DFT results

DFT-r2SCAN predicts that C-doped BP (F-43m, 6.7×10²⁰ cm⁻³, 1.56% of P sites substituted) (neutral dopants arranged periodically, cell fixed to the undoped r2SCAN cell) (remark: not checked against measurements) has an average relative change in lattice parameter for an unconstrained cell of -0.250 %, a dopant lattice expansion coefficient β = (Δa/a)/N of -3.74 Å3 and a calculated bandgap shift caused solely by the dopants' lattice strain of -0.010 eV.

rev-vdW-DF2 predicts that cyclo[CH(SiH3)CHCHCHCH] adsorbed on Si/Ti-terminated Ti5Si3(0001) (remark: the program warned about an electronic state; some starts fell apart, so it may be short-lived) has a change in zero-point energy upon adsorption of 0 eV, a ΔWF on adsorption, 1.44 nm² per adsorbate of 0.11 eV and a highest unscaled harmonic adsorbate frequency ω_max of 3135 cm-1.

DFT-r2SCAN predicts that 1.4×10²¹ cm⁻³ Sn-doped InAlP2 (P-4m2 host, Al-site dopant fraction 12.5%) (neutral dopants arranged periodically in an ordered alloy, cell fixed to the undoped r2SCAN cell) (remark: not checked against measurements) has an average relative change in lattice parameter for an unconstrained cell of 0.715 %, a lattice strain parallel to c on releasing the cell constraint of 0.441 %, an in-plane lattice strain (⊥ c) on relaxing the cell of 0.852 %, a dopant lattice expansion coefficient β = (Δa/a)/N of 5.25 Å3 and a calculated bandgap shift caused solely by the dopants' lattice strain of 0.051 eV.

transition-state theory on r²SCAN+rVV10 gives a single Mo adatom on Al(111) with Ga in a quarter of its top layer (remark: not checked against measurements; the adatom is metastable, as it's lower once it enters or rearranges the surface; functionals disagree on its spin; the added element's arrangement is assumed) a per-path rate constant for hopping in the lowest-barrier direction at 25 °C of 1.7e+10 s⁻¹, a per-path rate constant for hopping in the lowest-barrier direction at 100 °C of 5.1e+10 s⁻¹ and a per-path rate constant for hopping in the lowest-barrier direction at 250 °C of 1.8e+11 s⁻¹.

rev-vdW-DF2 predicts that an ordered monolayer of the carboxylic acid C7H6O2 (R-COOH → RCOO* + ½ H2, R = phenyl) on bare θ-TaN(0001), ending in Ta (molecules packed at 3.36 per nm², 1 to a cell) (remark: this kind of calculation missed its lab check; such changes were mostly too negative; a carboxylate has bent over, and binds through its carbon too) has a work function shift relative to the uncoated surface of -1.94 eV.

r²SCAN+rVV10 gives the etch step (*O)3Si(NH2) + HF(g) → (*O)2SiF(NH2) + *OH (HF breaking the Si-O back bond, with a neighbouring group of the surface as the proton's relay) on (101) face of α-cristobalite SiO2 carrying 4.9 NH2 per nm² (cell area 1.63 nm²) (remark: not checked against measurements; the surface is metastable, as it has a lower form) a reactant adsorption energy (negative if bound) of -0.75 eV, an E(product) − E(separated reactants) of -0.32 eV and a ΔE_r for the best of the sites examined (separated reactants to product) of -0.58 eV.

DFT-r2SCAN gives a Ga atom (bonded to 5 O; to 4 O without the defect; 2.27 Å from the defect) at interstitial H (charge -1; as a hydroxyl; nearest metals Ga at 2.3 Å, Zn at 2.4 Å, Ga at 2.6 Å, Ga at 3.1 Å and Zn at 3.2 Å) in amorphous Ga-Zn oxide (Ga:Zn = 5:1) (remark: not checked against measurements; a learned potential made the glass; metals trap two of the electrons; without the cell's charged background, about 0.2 eV higher per unit of positive charge; with the core hole its sign may differ) an initial-state Ga 1s core-level binding energy shift relative to the Ga average in the defect-free film of 0.32 eV and a Ga 1s binding energy shift in the initial-state approximation, relative to the same atom without the defect of 0.11 eV.

r²SCAN+rVV10 predicts that a single Au adatom at a B step (with a triangular microfacet) of Re(0001) has a nearest-neighbor Re distance at the step foot of 2.70 Å, a Bader charge at the step's foot of -0.44 e and a magnitude of the Hirshfeld-partitioned spin moment at the step foot of 0.00 μB.

ωB97X-D3(BJ) predicts that the transition state of the gas-phase protolysis TaBr4Cl + HCl → TaBr3Cl2 + HBr (singlet path) has a d(H–Br) of the forming bond of 1.66 Å and a H–Br Mayer bond order (forming bond) of 0.50.

rev-vdW-DF2//r²SCAN+rVV10 predicts that C2H6 on the (111) face of fluorinated bixbyite In2O3 with 3.4 bridging F/nm² (not dissociated, surface concentration 0.56E14 cm-2) (remark: not checked against measurements) has an E_ad (negative values indicate attraction to the surface) of -0.32 eV.

r²SCAN molecular dynamics predicts that the As PKA in ordered In0.5Ga0.5As (single 13.1 eV PKA trajectory in CuAu-ordered zinc blende, 144-atom cell, T = 0 K, struck atom bonded to 2 Ga and 2 In, kick [1 -0.47 -0.69] at 56° from the nearest bond, line passing 1.2 Å from the In atom 4.8 Å ahead) has a shortest Ga-In interatomic distance in the supercell during the trajectory of 2.55 Å and a shortest In-In interatomic distance in the supercell during the trajectory of 3.26 Å.

DFT-HSE06 gives F on O's site in amorphous In-Ga-Zn oxide (In:Ga:Zn = 4:2:3) (at an O site originally bonded to Zn at 2.08 Å, In at 2.11 Å, In at 2.18 Å, In at 2.21 Å) (remark: a learned potential made the glass; not checked against measurements; one site in one model) a Fermi level, counted upwards from the conduction band minimum, at which the ion takes two electrons and parts into a neutral O vacancy and a distant ion (charge +1) of 0.62 eV.

DFT-HSE06 predicts that V_Si near the nitrided SiO2/4H-SiC interface on the polar faces (0.6 Å into the 4H-SiC from interface 1, the Si face, (0001), of 4H-SiC against nitrided SiO2, at a site bonded to 3 C + 1 N) (remark: one site in one model; the defect moves or rebonds away from this site; this method missed its lab check; includes rebonding) has a Franck–Condon level for +1 → 0 above the valence band top of 4H-SiC of 2.55 eV, a reorganization energy in the final charge state, q = +1 → 0 of 0.72 eV, a Franck–Condon level for 0 → +1 above the valence band top of 4H-SiC of 1.20 eV, a reorganization energy in the final charge state, q = 0 → +1 of 0.63 eV and a configuration-coordinate difference ΔQ between the +1 and 0 charge states of 12.4 amu^½ Å.

optB88-vdW//rev-vdW-DF2 predicts that decomposition of surface-bound cyclo[CH(SiH)CHCHCHCH] to surface cyclopentadienyl and surface SiH on CoSi2(110) terminated by both Co and Si (remark: the same calculation in rev-vdW-DF2 missed its lab check) has an intrinsic activation energy of the surface step, from the adsorbed reactant of 0.60 eV.

HSE06 on r²SCAN geometries predicts that an O atom (bonded to 2 Ga and 1 Zn at 1.83 to 1.93 Å) in amorphous mixed oxide of indium, gallium and zinc in the atomic proportions 1:3:6 (non-defective cell, melt-quench realization 5) (remark: such values missed their lab check; a learned potential made the glass) has a nuclear quadrupole coupling constant C_Q of ¹⁷O of 4.92 MHz.

DFT-r2SCAN gives In on P's site in zinc-blende InP (F-43m) (net spin 0 μB at charge +4 and 1 μB at charge +3) (remark: one charge is never the lowest (negative U); the carrier changes its orbital on the way; one vibration describes it poorly; one charge would lose its carrier to a band; from an extrapolated curve; such barriers missed their lab check, and real ones can be far lower) a classical barrier to electron trapping by the defect in charge state +4, from configuration-coordinate curves of 0.25 eV, a Marcus electron-capture barrier, q = +4 of 0.12 eV and a nonradiative hole capture barrier in the Marcus approximation, charge state +3 before capture of 0.17 eV.